{"compound": "K3NaOs2O8", "space_group": "P-3m1, #164", "method": "DFT (r2SCAN)", "volume per atom [Å³ per atom]": 16.8}
{"compound": "KZnInF6", "space_group": "P-31c", "method": "DFT (r2SCAN)", "volume per atom [Å³ per atom]": 16.4}
{"compound": "Tl3Re2NBr10", "space_group": "I4/mmm", "method": "r2SCAN+rVV10", "volume per atom [Å³ per atom]": 29.8}
{"compound": "Y3ScFe8", "space_group": "R3m, #160", "method": "DFT (r2SCAN)", "volume per atom [Å³ per atom]": 16.1}